Calculated properties

According to r2SCAN with HSE06's shift, amorphous 80SnO2-20HfO2 (mol%) (remark: a learned potential made the glass) has a computed optical band gap Eg from the Tauc plot of 2.76 eV and a refractive index (633 nm) of 2.064. At the r2SCAN+rVV10 level, amorphous 53.8Bi2O3-46.2TeO2 (mol%) (remark: a learned potential made the glass) shows a mass per unit volume of 7.646 g cm⁻³, a tensile modulus of 40.5 GPa, an average number of nearest neighbors per cation of 4.99, an avg. bond length of 2.229 angstrom and a ΔEf of -1.26 eV per atom.